Q: What does HISS give for a N-for-C substitution (site 1 of 2) in monoclinic Nb2TiC3 [C2/m, No. 12] (site fraction 1/18)?
A: The density of states within about 0.4 eV of the Fermi level is 0.231 states/eV per atom.

Q: What does r2SCAN+SOC give for an Ag-for-Y substitution in tetragonal yttrium disilicide (site fraction 1/18)?
A: The density of states within about 0.4 eV of the Fermi level is 0.414 states/eV per atom.